Relaxed structures from a DFT study of these cases:
- MoOCl4 adsorbed on α-cristobalite SiO2(101) with 4.9 OCH3 per nm²
- the reaction OMe* + MoOCl4 → MoOCl4(OMe)* (bound by one of its O in the place of that OMe) on α-cristobalite SiO2(101) with 4.9 OCH3 per nm²
- the reaction OMe* + MoOCl4 → Cl* + MoOCl3(OMe) on α-cristobalite SiO2(101) with 4.9 OCH3 per nm²
- the reaction MoOCl4 → MoOCl4* (with its Mo=O added across a bond of the surface's Si, which opens) on α-cristobalite SiO2(101) with 4.9 OCH3 per nm²

They can include metastable forms and reference structures, such as a clean host or a free molecule. Learned potentials proposed many of the starting structures, and made any amorphous part.

A slab (C8H32O64Si32), relaxed in r2SCAN+rVV10 with the first 40 atoms held:
136
Lattice="12.8567 0 0 -2.0524 12.6918 0 0 0 30" pbc="T T F"
H 7.08 2.814 6
H 3.353 5.987 6
H -0.375 9.16 6
H 8.755 12.333 6
H 1.73 0.184 6.474
H 10.859 3.357 6.474
H 7.132 6.53 6.474
H 3.405 9.703 6.474
O 5.86 1.102 7.332
O 2.133 4.275 7.332
O 11.262 7.448 7.332
O 7.535 10.621 7.332
Si 6.589 2.542 7.355
Si 2.862 5.715 7.355
Si -0.866 8.888 7.355
Si 8.264 12.061 7.355
Si 2.254 0.294 7.843
O 9.266 0.518 7.774
Si 11.383 3.467 7.843
O 5.539 3.691 7.774
Si 7.656 6.64 7.843
O 1.812 6.864 7.774
Si 3.929 9.813 7.843
O 10.942 10.037 7.774
O 0 2.816 7.898
O 9.129 5.989 7.898
O 5.402 9.162 7.898
O 1.675 12.335 7.898
Si 5.232 0.017 8.345
O 2.383 1.84 8.29
Si 1.505 3.19 8.345
O 11.512 5.013 8.29
Si 10.634 6.363 8.345
O 7.785 8.186 8.29
Si 6.907 9.536 8.345
O 4.058 11.358 8.29
O 7.806 2.577 8.414
O 4.078 5.75 8.414
O 0.351 8.923 8.414
O 9.48 12.096 8.414
Si 9.104 1.719 8.84
Si 5.377 4.89 8.843
Si 1.651 8.065 8.847
Si 10.776 11.238 8.842
O 10.407 2.674 8.866
O 6.678 5.848 8.865
O 2.952 9.022 8.865
O -0.774 12.19 8.867
O 5.271 0.643 9.837
O 1.54 3.827 9.83
O 10.674 7.005 9.828
O 6.925 10.169 9.835
O 8.902 1.107 10.316
O 5.187 4.268 10.319
O 1.47 7.47 10.337
O 10.554 10.64 10.324
Si 4.746 0.38 11.34
O 0.278 2.113 11.329
Si 1.007 3.554 11.327
O 9.351 5.313 11.298
Si 10.118 6.733 11.317
O 5.628 8.485 11.342
Si 6.393 9.908 11.338
O 1.949 11.636 11.346
O 9.089 7.896 11.741
O 11.015 0.599 11.834
Si 9.554 1.283 11.782
O 3.707 1.537 11.768
Si 5.827 4.431 11.795
O -0.041 4.702 11.754
Si 2.083 7.618 11.827
O -0.189 10.116 11.817
Si -1.66 10.784 11.796
O 5.367 11.071 11.785
O 7.296 3.767 11.872
O 3.558 6.972 11.918
O 9.723 2.843 12.163
O 5.972 5.993 12.175
O -1.509 12.332 12.233
Si 12.515 0.992 12.303
Si 8.808 4.168 12.294
Si 5.083 7.332 12.329
O 2.196 9.173 12.263
Si 1.301 10.519 12.302
O 5.963 0.422 12.4
O 2.236 3.611 12.373
O 11.338 6.762 12.376
O 7.627 9.952 12.38
O 8.576 0.564 12.837
Si 3.523 2.752 12.825
O 4.851 3.683 12.84
Si -0.227 5.907 12.821
O 1.098 6.841 12.843
Si 8.91 9.088 12.824
O 10.245 10.013 12.847
Si 5.232 12.287 12.85
O 12.534 1.601 13.804
O 8.897 4.735 13.809
O 5.203 7.869 13.85
O 1.276 11.136 13.803
H 3.915 10.122 14.146
O 3.233 2.246 14.331
O -0.516 5.381 14.32
O 8.631 8.545 14.318
O 5.141 11.802 14.382
H 0.599 3.673 14.741
H 6.557 6.565 14.739
H 9.759 6.843 14.716
H -0.286 10.105 14.72
H 4.279 0.505 14.761
H 10.21 3.461 14.795
H 11.269 0.319 14.858
C 12.248 0.802 14.947
C 9.231 3.924 14.933
C 0.752 10.402 14.903
C 4.311 10.782 14.919
C 5.617 7.076 14.957
H 0.159 0.035 15.081
C 4.192 1.536 15.111
H 5.174 2.015 15.064
H 8.479 3.145 15.091
C 0.457 4.691 15.106
H 1.417 5.215 15.089
C 9.603 7.853 15.098
H 10.559 8.385 15.097
H 1.349 9.505 15.094
H 4.852 6.338 15.214
H 3.481 11.236 15.464
H 4.912 10.183 15.604
H 12.242 1.456 15.818
H 9.264 4.572 15.808
H 5.769 7.746 15.803
H 0.784 11.047 15.782
H 3.844 1.54 16.144
H 0.088 4.663 16.132
H 9.227 7.802 16.12

A slab (C8H32O64Si32), relaxed in r2SCAN+rVV10 with the first 40 atoms held:
136
Lattice="12.8567 0 0 -2.0524 12.6918 0 0 0 30" pbc="T T F"
H 7.08 2.814 6
H 3.353 5.987 6
H -0.375 9.16 6
H 8.755 12.333 6
H 1.73 0.184 6.474
H 10.859 3.357 6.474
H 7.132 6.53 6.474
H 3.405 9.703 6.474
O 5.86 1.102 7.332
O 2.133 4.275 7.332
O 11.262 7.448 7.332
O 7.535 10.621 7.332
Si 6.589 2.542 7.355
Si 2.862 5.715 7.355
Si -0.866 8.888 7.355
Si 8.264 12.061 7.355
Si 2.254 0.294 7.843
O 9.266 0.518 7.774
Si 11.383 3.467 7.843
O 5.539 3.691 7.774
Si 7.656 6.64 7.843
O 1.812 6.864 7.774
Si 3.929 9.813 7.843
O 10.942 10.037 7.774
O 0 2.816 7.898
O 9.129 5.989 7.898
O 5.402 9.162 7.898
O 1.675 12.335 7.898
Si 5.232 0.017 8.345
O 2.383 1.84 8.29
Si 1.505 3.19 8.345
O 11.512 5.013 8.29
Si 10.634 6.363 8.345
O 7.785 8.186 8.29
Si 6.907 9.536 8.345
O 4.058 11.358 8.29
O 7.806 2.577 8.414
O 4.078 5.75 8.414
O 0.351 8.923 8.414
O 9.48 12.096 8.414
Si 9.101 1.718 8.843
Si 5.376 4.892 8.839
Si 1.649 8.063 8.843
Si 10.78 11.237 8.847
O 10.408 2.671 8.867
O 6.68 5.846 8.866
O 2.951 9.02 8.865
O -0.776 12.196 8.865
O 5.252 0.651 9.834
O 1.545 3.817 9.837
O 10.668 6.995 9.832
O 6.948 10.18 9.827
O 8.881 1.119 10.324
O 5.168 4.283 10.315
O 1.46 7.441 10.319
O 10.601 10.64 10.336
Si 4.722 0.385 11.337
O 0.28 2.117 11.348
Si 1.025 3.553 11.342
Si 10.147 6.725 11.335
O 5.639 8.477 11.292
Si 6.397 9.902 11.317
O 1.906 11.654 11.335
O 9.427 5.28 11.355
O 5.362 11.057 11.748
O 10.998 0.597 11.813
Si 9.525 1.261 11.796
O 3.694 1.545 11.788
O 7.292 3.769 11.811
Si 5.829 4.452 11.776
O -0.013 4.71 11.773
Si 2.107 7.603 11.791
O 9.097 7.871 11.762
Si -1.64 10.789 11.825
O 3.577 6.939 11.859
O -0.164 10.142 11.915
O 9.671 2.807 12.24
O 5.999 6.009 12.169
O 2.252 9.165 12.172
Si 12.487 0.998 12.3
Si 8.784 4.157 12.308
Si 5.087 7.337 12.288
Si 1.361 10.503 12.325
O -1.525 12.344 12.258
O 5.957 0.428 12.377
O 2.246 3.594 12.398
O 11.381 6.791 12.374
O 7.618 9.935 12.374
O 8.575 0.484 12.846
O 4.86 3.726 12.837
Si -0.192 5.927 12.828
O 1.139 6.853 12.841
Si 8.909 9.08 12.824
O 10.233 10.014 12.844
Si 5.186 12.255 12.825
Si 3.564 2.763 12.851
O 12.462 1.607 13.805
O 8.765 4.748 13.817
O 5.168 7.914 13.801
O 1.482 11.045 13.844
H 2.239 0.604 14.147
O -0.48 5.423 14.335
O 8.617 8.558 14.324
O 4.904 11.722 14.322
O 3.471 2.281 14.383
H 10.884 0.589 14.707
H 0.547 3.667 14.75
H 9.698 6.825 14.733
H 2.813 9.707 14.722
H 6.057 10.027 14.692
H 7.235 3.724 14.797
H 6.478 6.666 14.822
C 11.927 0.866 14.894
C 2.638 1.263 14.92
C 8.295 3.969 14.913
C 5.486 7.11 14.933
H 8.866 3.039 15.004
C 1.904 10.266 14.957
C 0.476 4.698 15.104
H 1.464 5.164 15.051
H 4.746 6.316 15.072
C 9.582 7.847 15.1
H 10.554 8.349 15.074
C 5.867 11.019 15.103
H 10.456 12.647 15.071
H 6.811 11.571 15.15
H 1.117 9.569 15.261
H 1.809 1.72 15.464
H 3.236 0.661 15.605
H 11.97 1.496 15.783
H 8.429 4.557 15.821
H 5.483 7.758 15.809
H 2.116 10.951 15.778
H 0.138 4.702 16.141
H 9.222 7.825 16.129
H 5.465 10.923 16.112

A slab (C8H32O64Si32), relaxed in r2SCAN+rVV10 with the first 40 atoms held:
136
Lattice="12.8567 0 0 -2.0524 12.6918 0 0 0 30" pbc="T T F"
H 7.08 2.814 6
H 3.353 5.987 6
H -0.375 9.16 6
H 8.755 12.333 6
H 1.73 0.184 6.474
H 10.859 3.357 6.474
H 7.132 6.53 6.474
H 3.405 9.703 6.474
O 5.86 1.102 7.332
O 2.133 4.275 7.332
O 11.262 7.448 7.332
O 7.535 10.621 7.332
Si 6.589 2.542 7.355
Si 2.862 5.715 7.355
Si -0.866 8.888 7.355
Si 8.264 12.061 7.355
Si 2.254 0.294 7.843
O 9.266 0.518 7.774
Si 11.383 3.467 7.843
O 5.539 3.691 7.774
Si 7.656 6.64 7.843
O 1.812 6.864 7.774
Si 3.929 9.813 7.843
O 10.942 10.037 7.774
O 0 2.816 7.898
O 9.129 5.989 7.898
O 5.402 9.162 7.898
O 1.675 12.335 7.898
Si 5.232 0.017 8.345
O 2.383 1.84 8.29
Si 1.505 3.19 8.345
O 11.512 5.013 8.29
Si 10.634 6.363 8.345
O 7.785 8.186 8.29
Si 6.907 9.536 8.345
O 4.058 11.358 8.29
O 7.806 2.577 8.414
O 4.078 5.75 8.414
O 0.351 8.923 8.414
O 9.48 12.096 8.414
Si 9.104 1.718 8.846
Si 5.377 4.893 8.85
Si 1.645 8.064 8.84
Si 10.781 11.238 8.842
O 10.407 2.674 8.865
O 6.68 5.849 8.864
O 2.952 9.015 8.867
O -0.775 12.195 8.865
O 5.268 0.665 9.822
O 1.542 3.831 9.83
O 10.672 7.006 9.825
O 6.929 10.131 9.851
O 8.918 1.118 10.333
O 5.2 4.312 10.346
O 1.398 7.457 10.312
O 10.597 10.637 10.327
Si 4.726 0.41 11.316
O 0.207 2.165 11.316
Si 0.988 3.579 11.323
O 9.339 5.349 11.327
Si 10.117 6.765 11.318
O 1.943 11.665 11.337
Si 6.412 9.91 11.365
O 5.665 8.489 11.476
O 3.666 1.561 11.708
O -0.034 4.751 11.746
O 9.109 7.954 11.725
O 5.389 11.098 11.749
Si 9.534 1.303 11.818
Si 5.801 4.48 11.839
O 3.529 6.935 11.752
Si 2.068 7.616 11.771
Si -1.616 10.822 11.799
O 11 0.634 11.916
O 7.273 3.824 11.938
O -0.148 10.159 11.879
O 9.681 2.866 12.198
O 2.246 9.172 12.161
O -1.485 12.384 12.184
Si 12.52 1.024 12.315
Si 8.795 4.211 12.331
O 5.925 6.029 12.278
Si 1.371 10.519 12.311
O 5.959 0.492 12.354
O 2.207 3.604 12.386
O 11.339 6.804 12.374
Si 4.97 7.334 12.367
O 7.646 9.991 12.41
Si 3.51 2.738 12.8
O 4.806 3.705 12.85
Si -0.223 5.953 12.815
O 1.104 6.885 12.842
Si 8.951 9.137 12.822
O 10.27 10.076 12.848
Si 5.185 12.299 12.804
O 8.541 0.569 12.859
O -0.223 1.604 13.827
O 8.932 4.802 13.832
O 1.473 11.057 13.837
O 4.68 7.777 13.891
O 3.328 2.055 14.255
O -0.512 5.427 14.317
O 8.72 8.578 14.319
O 4.912 11.664 14.267
H 0.612 3.727 14.707
H 9.901 6.913 14.716
H 5.974 9.186 14.699
H 9.919 3.261 14.822
H 1.017 0.324 14.892
H 6.499 7.495 14.87
C 5.636 8.163 14.874
H 0.782 9.413 14.925
H 2.547 9.642 14.916
C 1.583 10.159 14.938
H 5.347 0.032 15.023
C 0.025 0.777 14.96
C 9.148 4.016 14.996
H 10.677 8.483 15.033
H 10.076 12.681 15.049
C 0.468 4.741 15.089
H 1.424 5.274 15.076
C 9.735 7.928 15.081
H 8.22 3.525 15.307
C 4.303 12.415 15.31
H 4.23 3.542 15.407
C 3.546 2.694 15.501
H 6.95 0.61 15.556
H -0.023 1.41 15.847
H 9.481 4.684 15.791
H 5.145 8.113 15.847
H 2.597 3.045 15.916
H 1.504 10.745 15.854
H 0.103 4.69 16.116
H 9.397 7.891 16.117
H 3.979 1.966 16.189
H 4.248 11.776 16.191

A slab (C7ClH29O63Si32), relaxed in r2SCAN+rVV10 with the first 40 atoms held:
132
Lattice="12.8567 0 0 -2.0524 12.6918 0 0 0 30" pbc="T T F"
H 7.08 2.814 6
H 3.353 5.987 6
H -0.375 9.16 6
H 8.755 12.333 6
H 1.73 0.184 6.474
H 10.859 3.357 6.474
H 7.132 6.53 6.474
H 3.405 9.703 6.474
O 5.86 1.102 7.332
O 2.133 4.275 7.332
O 11.262 7.448 7.332
O 7.535 10.621 7.332
Si 6.589 2.542 7.355
Si 2.862 5.715 7.355
Si -0.866 8.888 7.355
Si 8.264 12.061 7.355
Si 2.254 0.294 7.843
O 9.266 0.518 7.774
Si 11.383 3.467 7.843
O 5.539 3.691 7.774
Si 7.656 6.64 7.843
O 1.812 6.864 7.774
Si 3.929 9.813 7.843
O 10.942 10.037 7.774
O 0 2.816 7.898
O 9.129 5.989 7.898
O 5.402 9.162 7.898
O 1.675 12.335 7.898
Si 5.232 0.017 8.345
O 2.383 1.84 8.29
Si 1.505 3.19 8.345
O 11.512 5.013 8.29
Si 10.634 6.363 8.345
O 7.785 8.186 8.29
Si 6.907 9.536 8.345
O 4.058 11.358 8.29
O 7.806 2.577 8.414
O 4.078 5.75 8.414
O 0.351 8.923 8.414
O 9.48 12.096 8.414
Si 9.105 1.72 8.844
Si 5.376 4.892 8.845
Si 1.649 8.064 8.846
Si 10.778 11.237 8.844
O 10.408 2.674 8.866
O 6.68 5.846 8.865
O 2.952 9.021 8.864
O -0.775 12.193 8.866
O 5.267 0.647 9.833
O 1.532 3.826 9.831
O 10.664 7.001 9.83
O 6.935 10.171 9.832
O 8.915 1.127 10.333
O 5.178 4.296 10.331
O 1.454 7.467 10.332
O 10.572 10.632 10.324
Si 4.689 0.388 11.316
O 0.202 2.146 11.316
Si 0.972 3.568 11.321
O 9.319 5.319 11.294
Si 10.088 6.741 11.313
O 5.586 8.491 11.301
Si 6.366 9.904 11.318
O 1.877 11.657 11.312
O 3.661 1.568 11.702
O -0.056 4.738 11.736
O 9.065 7.917 11.721
O 5.341 11.091 11.718
Si 9.518 1.303 11.822
Si 5.783 4.47 11.819
Si 2.057 7.636 11.823
Si -1.674 10.797 11.811
O 10.982 0.638 11.933
O 7.248 3.8 11.917
O 3.524 6.973 11.926
O -0.208 10.129 11.9
O 9.65 2.858 12.234
O 5.933 6.027 12.22
O 2.193 9.193 12.23
O -1.528 12.357 12.205
Si 12.507 1.017 12.327
Si 8.763 4.207 12.322
Si 5.041 7.372 12.332
Si 1.302 10.538 12.321
O 5.907 0.432 12.384
O 2.19 3.603 12.382
O 11.297 6.77 12.386
O 7.572 9.943 12.388
O 8.511 0.55 12.842
Si 3.495 2.741 12.799
O 4.785 3.722 12.847
Si -0.252 5.931 12.814
O 1.06 6.88 12.844
Si 8.877 9.098 12.816
O 10.191 10.049 12.841
Si 5.165 12.282 12.79
O -0.222 1.606 13.831
O 8.87 4.845 13.803
O 5.148 7.984 13.819
O 1.384 11.166 13.808
O 3.302 2.064 14.249
O -0.525 5.389 14.314
O 8.61 8.541 14.306
H 0.631 3.717 14.741
H 9.872 6.939 14.72
Cl 4.909 11.528 14.661
H 9.244 3.073 14.846
H 6.398 6.627 14.78
H 1.027 0.347 14.909
C 0.03 0.791 14.972
C 9.073 4.138 15.019
H 1.423 5.287 15.048
C 5.573 7.31 14.995
H 2.097 9.634 15.015
C 1.306 10.388 14.994
C 0.475 4.74 15.092
C 9.605 7.921 15.115
H 0.333 9.892 15.078
H 10.086 12.69 15.067
H 10.504 8.541 15.169
H 4.228 3.546 15.392
H 4.741 6.753 15.435
C 3.632 2.635 15.503
H 9.949 4.557 15.517
H 8.195 4.261 15.657
H 5.918 8.064 15.702
H 1.436 11.061 15.841
H -0.023 1.432 15.852
H 4.208 1.907 16.076
H 2.715 2.872 16.05
H 0.13 4.719 16.127
H 9.192 7.808 16.117

A molecule (CCl3H3MoO2), relaxed in r2SCAN+rVV10:
10
CCl3H3MoO2
O -0.796 -0.343 -0.161
C -1.208 0.732 -0.963
H -1.167 1.657 -0.377
H -0.533 0.819 -1.822
H -2.227 0.544 -1.301
Mo 0.761 -0.737 0.765
O 0.356 -2.204 1.423
Cl 1.739 -0.983 -1.309
Cl 2.896 -0.489 1.582
Cl 0.179 1.004 2.162

A slab (C8H32O64Si32), relaxed in r2SCAN+rVV10 with the first 40 atoms held:
136
Lattice="12.8567 0 0 -2.0524 12.6918 0 0 0 30" pbc="T T F"
H 7.08 2.814 6
H 3.353 5.987 6
H -0.375 9.16 6
H 8.755 12.333 6
H 1.73 0.184 6.474
H 10.859 3.357 6.474
H 7.132 6.53 6.474
H 3.405 9.703 6.474
O 5.86 1.102 7.332
O 2.133 4.275 7.332
O 11.262 7.448 7.332
O 7.535 10.621 7.332
Si 6.589 2.542 7.355
Si 2.862 5.715 7.355
Si -0.866 8.888 7.355
Si 8.264 12.061 7.355
Si 2.254 0.294 7.843
O 9.266 0.518 7.774
Si 11.383 3.467 7.843
O 5.539 3.691 7.774
Si 7.656 6.64 7.843
O 1.812 6.864 7.774
Si 3.929 9.813 7.843
O 10.942 10.037 7.774
O 0 2.816 7.898
O 9.129 5.989 7.898
O 5.402 9.162 7.898
O 1.675 12.335 7.898
Si 5.232 0.017 8.345
O 2.383 1.84 8.29
Si 1.505 3.19 8.345
O 11.512 5.013 8.29
Si 10.634 6.363 8.345
O 7.785 8.186 8.29
Si 6.907 9.536 8.345
O 4.058 11.358 8.29
O 7.806 2.577 8.414
O 4.078 5.75 8.414
O 0.351 8.923 8.414
O 9.48 12.096 8.414
Si 9.105 1.719 8.842
Si 5.376 4.89 8.843
Si 1.65 8.065 8.847
Si 10.776 11.238 8.841
O 10.407 2.675 8.865
O 6.678 5.847 8.865
O 2.952 9.022 8.865
O -0.774 12.19 8.867
O 5.271 0.644 9.837
O 1.539 3.829 9.829
O 10.674 7.003 9.828
O 6.922 10.165 9.837
O 8.915 1.113 10.322
O 5.181 4.268 10.318
O 1.467 7.474 10.338
O 10.55 10.638 10.321
Si 4.734 0.376 11.335
O 0.239 2.121 11.302
Si 0.987 3.552 11.319
O 9.327 5.323 11.293
Si 10.106 6.737 11.314
O 5.614 8.488 11.344
Si 6.383 9.908 11.339
O 1.936 11.632 11.331
O -0.051 4.709 11.744
O 9.086 7.912 11.728
Si 9.546 1.296 11.798
O 3.692 1.533 11.756
Si 5.811 4.431 11.797
Si 2.071 7.622 11.831
O -0.2 10.114 11.824
Si -1.668 10.788 11.793
O 5.36 11.077 11.78
O 11.008 0.615 11.881
O 7.279 3.766 11.882
O 3.545 6.974 11.927
O 9.708 2.858 12.176
O 5.957 5.993 12.176
O -1.506 12.34 12.215
Si 12.52 1 12.309
Si 8.789 4.182 12.297
Si 5.072 7.335 12.334
O 2.185 9.177 12.27
Si 1.291 10.524 12.299
O 5.943 0.415 12.404
O 2.208 3.593 12.375
O 11.319 6.758 12.38
O 7.611 9.949 12.387
O 8.552 0.578 12.838
Si 3.505 2.743 12.817
O 4.827 3.682 12.835
Si -0.24 5.907 12.819
O 1.081 6.847 12.842
Si 8.903 9.093 12.822
O 10.229 10.031 12.847
Si 5.219 12.289 12.85
O -0.249 1.599 13.811
O 8.877 4.772 13.803
O 1.272 11.158 13.794
O 5.196 7.869 13.855
H 3.898 10.121 14.143
O 3.221 2.224 14.322
O -0.523 5.375 14.317
O 8.637 8.538 14.313
O 5.129 11.798 14.38
H 0.649 3.706 14.737
H 6.576 6.59 14.741
H 9.811 6.873 14.734
H 4.3 0.506 14.76
H -0.34 10.254 14.753
H 10.132 3.504 14.866
C 9.145 3.964 14.946
C 0.727 10.45 14.9
C 4.306 10.774 14.916
H 1.038 0.469 14.976
C -0.004 0.798 14.962
H 5.168 2.033 15.049
C 5.621 7.074 14.956
H 10.142 12.617 14.991
C 4.195 1.537 15.103
H 8.389 3.182 15.064
C 0.467 4.715 15.108
H 1.407 5.274 15.103
C 9.63 7.885 15.1
H 10.572 8.441 15.085
H 1.247 9.499 15.054
H 4.873 6.312 15.198
H 3.484 11.224 15.477
H 4.914 10.167 15.588
H -0.197 1.414 15.841
H 9.123 4.615 15.821
H 5.748 7.737 15.811
H 0.851 11.07 15.789
H 3.853 1.543 16.138
H 0.089 4.664 16.129
H 9.262 7.843 16.125

A slab (C8Cl4H32MoO65Si32), relaxed in r2SCAN+rVV10 with the first 40 atoms held:
142
Lattice="12.8567 0 0 -2.0524 12.6918 0 0 0 30" pbc="T T F"
H 7.08 2.814 6
H 3.353 5.987 6
H -0.375 9.16 6
H 8.755 12.333 6
H 1.73 0.184 6.474
H 10.859 3.357 6.474
H 7.132 6.53 6.474
H 3.405 9.703 6.474
O 5.86 1.102 7.332
O 2.133 4.275 7.332
O 11.262 7.448 7.332
O 7.535 10.621 7.332
Si 6.589 2.542 7.355
Si 2.862 5.715 7.355
Si -0.866 8.888 7.355
Si 8.264 12.061 7.355
Si 2.254 0.295 7.843
O 9.267 0.518 7.774
Si 11.383 3.467 7.843
O 5.539 3.691 7.774
Si 7.656 6.64 7.843
O 1.812 6.864 7.774
Si 3.929 9.813 7.843
O 10.941 10.037 7.774
O 0 2.816 7.898
O 9.129 5.989 7.898
O 5.402 9.162 7.898
O 1.675 12.335 7.898
Si 5.232 0.017 8.345
O 2.383 1.84 8.29
Si 1.505 3.19 8.345
O 11.512 5.013 8.29
Si 10.634 6.363 8.345
O 7.785 8.186 8.29
Si 6.907 9.536 8.345
O 4.058 11.358 8.29
O 7.806 2.577 8.414
O 4.078 5.75 8.414
O 0.351 8.923 8.414
O 9.481 12.096 8.414
Si 9.106 1.719 8.842
Si 5.378 4.892 8.843
Si 1.65 8.065 8.848
Si 10.774 11.236 8.837
O 10.406 2.678 8.864
O 6.679 5.849 8.865
O 2.952 9.022 8.865
O -0.775 12.188 8.867
O 5.263 0.639 9.842
O 1.531 3.825 9.831
O 10.664 7.003 9.829
O 6.942 10.171 9.83
O 8.93 1.111 10.324
O 5.194 4.281 10.324
O 1.466 7.478 10.34
O 10.535 10.61 10.303
Si 4.718 0.387 11.341
O 0.218 2.154 11.349
Si 0.981 3.576 11.327
O 9.333 5.354 11.344
Si 10.111 6.767 11.326
O 5.615 8.512 11.336
Si 6.389 9.929 11.326
O 1.898 11.656 11.343
O -0.045 4.747 11.74
O 9.095 7.949 11.737
O 5.364 11.11 11.723
Si 9.551 1.306 11.804
O 3.697 1.563 11.766
Si 5.823 4.462 11.802
Si 2.075 7.637 11.831
O -0.211 10.088 11.795
Si -1.668 10.786 11.764
O 11.011 0.629 11.917
O 7.289 3.796 11.9
O 3.549 6.99 11.919
O -1.476 12.347 12.118
O 9.714 2.87 12.168
O 5.962 6.025 12.182
Si 12.536 0.985 12.322
Si 8.801 4.194 12.327
Si 5.072 7.365 12.329
O 2.188 9.196 12.26
Si 1.265 10.524 12.293
O 5.921 0.405 12.421
O 2.213 3.627 12.372
O 11.335 6.807 12.379
O 7.604 9.979 12.388
O 8.535 0.598 12.834
Si 3.513 2.784 12.817
O 4.834 3.719 12.838
Si -0.236 5.94 12.822
Si 8.903 9.133 12.827
O 10.225 10.078 12.848
Si 5.216 12.291 12.823
O 1.091 6.869 12.855
O 5.182 7.922 13.843
O 1.2 11.146 13.792
O -0.186 1.458 13.866
O 8.899 4.73 13.852
H 3.84 10.12 14.127
O 3.229 2.287 14.328
O -0.541 5.397 14.311
O 8.637 8.591 14.322
O 5.152 11.733 14.335
H 1.52 0.457 14.522
H 0.527 3.651 14.692
H -0.387 10.168 14.724
H 4.235 0.53 14.772
C 0.5 0.669 14.842
H 10.207 3.424 14.811
H 9.736 6.883 14.771
H 4.927 6.166 14.948
C 0.669 10.407 14.887
C 4.185 10.841 14.87
H 5.172 2.021 15.045
C 9.228 3.887 14.957
H 6.558 6.886 14.993
C 5.489 7.105 14.968
H 1.226 9.477 15.041
O 8.102 12.01 14.995
H 10.777 12.419 15.014
C 4.178 1.568 15.109
H 8.475 3.104 15.093
C 0.402 4.66 15.089
H 1.374 5.162 15.106
C 9.614 7.914 15.111
H 10.581 8.423 15.064
H 3.333 11.402 15.257
H 4.654 10.291 15.688
H 0.525 1.239 15.77
H 0.753 11.025 15.782
H 9.258 4.51 15.85
H 5.215 7.66 15.866
H 3.843 1.594 16.147
H 0.015 4.601 16.106
H 9.264 7.921 16.144
Mo 7.937 11.929 16.632
Cl 7.017 9.866 16.977
Cl 7.96 0.127 17.187
Cl 10.87 1.26 17.294
Cl 9.913 11.009 17.371

A slab (C8H32O64Si32), relaxed in r2SCAN+rVV10 with the first 40 atoms held:
136
Lattice="12.8567 0 0 -2.0524 12.6918 0 0 0 30" pbc="T T F"
H 7.08 2.814 6
H 3.353 5.987 6
H -0.375 9.16 6
H 8.755 12.333 6
H 1.73 0.184 6.474
H 10.859 3.357 6.474
H 7.132 6.53 6.474
H 3.405 9.703 6.474
O 5.86 1.102 7.332
O 2.133 4.275 7.332
O 11.262 7.448 7.332
O 7.535 10.621 7.332
Si 6.589 2.542 7.355
Si 2.862 5.715 7.355
Si -0.866 8.888 7.355
Si 8.264 12.061 7.355
Si 2.254 0.294 7.843
O 9.266 0.518 7.774
Si 11.383 3.467 7.843
O 5.539 3.691 7.774
Si 7.656 6.64 7.843
O 1.812 6.864 7.774
Si 3.929 9.813 7.843
O 10.942 10.037 7.774
O 0 2.816 7.898
O 9.129 5.989 7.898
O 5.402 9.162 7.898
O 1.675 12.335 7.898
Si 5.232 0.017 8.345
O 2.383 1.84 8.29
Si 1.505 3.19 8.345
O 11.512 5.013 8.29
Si 10.634 6.363 8.345
O 7.785 8.186 8.29
Si 6.907 9.536 8.345
O 4.058 11.358 8.29
O 7.806 2.577 8.414
O 4.078 5.75 8.414
O 0.351 8.923 8.414
O 9.48 12.096 8.414
Si 9.104 1.718 8.845
Si 5.377 4.891 8.844
Si 1.65 8.064 8.844
Si 10.779 11.238 8.844
O 10.407 2.674 8.866
O 6.679 5.848 8.865
O 2.952 9.021 8.865
O -0.775 12.194 8.865
O 5.26 0.653 9.831
O 1.532 3.827 9.831
O 10.662 7.001 9.83
O 6.935 10.173 9.831
O 8.911 1.116 10.329
O 5.183 4.288 10.328
O 1.456 7.461 10.328
O 10.584 10.635 10.328
Si 4.693 0.406 11.32
O 0.194 2.158 11.321
Si 0.965 3.578 11.32
O 9.322 5.332 11.319
Si 10.094 6.752 11.319
O 5.593 8.507 11.322
Si 6.367 9.925 11.32
O 1.867 11.679 11.323
O 3.672 1.586 11.727
O -0.057 4.757 11.727
O 9.073 7.931 11.727
O 5.347 11.105 11.726
Si 9.521 1.292 11.815
Si 5.794 4.465 11.813
Si 2.066 7.636 11.814
Si -1.661 10.809 11.814
O 10.987 0.625 11.917
O 7.259 3.796 11.916
O 3.532 6.969 11.916
O -0.195 10.141 11.914
O 9.669 2.853 12.203
O 5.943 6.026 12.2
O 2.214 9.198 12.201
O -1.512 12.371 12.203
Si 12.504 1.02 12.324
Si 8.776 4.194 12.322
Si 5.048 7.366 12.323
Si 1.32 10.538 12.323
O 5.906 0.446 12.386
O 2.178 3.619 12.385
O 11.307 6.791 12.385
O 7.58 9.964 12.386
O 8.524 0.549 12.845
Si 3.483 2.774 12.814
O 4.797 3.723 12.844
Si -0.246 5.945 12.814
O 1.069 6.893 12.844
Si 8.884 9.118 12.814
O 10.199 10.066 12.844
Si 5.158 12.292 12.815
O -0.246 1.602 13.832
O 8.881 4.781 13.829
O 5.154 7.947 13.832
O 1.424 11.119 13.832
O 3.205 2.227 14.309
O -0.523 5.398 14.309
O 8.607 8.571 14.309
O 4.88 11.744 14.309
H 4.358 0.544 14.722
H 0.65 3.728 14.716
H 9.777 6.9 14.722
H 6.044 10.07 14.727
H 1.026 0.311 14.848
H 10.113 3.464 14.862
H 6.417 6.652 14.854
H 2.668 9.812 14.861
C 0.057 0.801 14.97
C 9.152 3.974 14.97
C 5.444 7.136 14.967
C 1.7 10.307 14.969
H 12.142 0.043 15.134
C 4.193 1.558 15.092
H 5.141 2.103 15.077
H 8.363 3.232 15.123
C 0.466 4.734 15.095
H 1.405 5.294 15.097
H 4.673 6.373 15.113
C 9.597 7.909 15.096
H 10.538 8.467 15.091
H 0.921 9.552 15.111
C 5.871 11.083 15.095
H 6.815 11.635 15.082
H 0.098 1.461 15.836
H 9.194 4.632 15.838
H 5.469 7.788 15.84
H 1.728 10.959 15.842
H 3.824 1.515 16.117
H 0.087 4.674 16.116
H 9.222 7.856 16.118
H 5.5 11.039 16.12
